According to r2SCAN+rVV10, the reaction GeH4(g) + Cl* → H* + GeH3Cl(g) (exchange with a surface group; the two bonds swap partners) at a surface Ge atom on chlorine-covered germanium (111) surface (lateral cell area of 1.25 nm²) has a d(H–Ge) at the TS (bond formed) of 1.74 Å, a d(Ge–Cl) at the TS (bond formed) of 2.55 Å, a d(H–Ge) at the TS (bond cleaved) of 1.88 Å, a d(Ge–Cl) at the TS (bond cleaved) of 2.37 Å and a lower bound on ν‡ (imaginary mode, absolute value) of 417 1/cm. According to r2SCAN+rVV10, the reaction PH2* → PH* + H* (decomposition of an adsorbed fragment; the group's H moves to a surface Ge atom that is three or more bonds from its site, and its P atom bonds to a surface Sn atom that is bonded to its site) at the two atoms of one dimer (Ge-PH2 and Sn-H) on otherwise clean germanium (001)-(2×1) surface (lateral cell area of 2.56 nm²) has a d(H–Ge) at the TS (bond formed) of 1.86 Å, a d(P–Sn) at the TS (bond formed) of 2.93 Å, a d(P–H) at the TS (bond cleaved) of 1.88 Å and a lower bound on ν‡ (imaginary mode, absolute value) of 1021 1/cm. At the r2SCAN+rVV10 level, the reaction SiH3* → SiH2* + H* (decomposition of an adsorbed fragment; the group's H moves to a surface Ge atom that is three or more bonds from its site, and its Si atom bonds to a surface Ge atom that is two bonds from its site) at the two atoms of one dimer (Ge-SiH3 and Ge-H) on otherwise unpassivated Si(001)-(2×1) with Ge in the topmost layer (lateral cell area of 2.36 nm²) shows a d(H–Ge) at the TS (bond formed) of 1.69 Å, a d(Si–Ge) at the TS (bond formed) of 3.08 Å, a d(Si–H) at the TS (bond cleaved) of 2.16 Å and a lower bound on ν‡ (imaginary mode, absolute value) of 408 1/cm.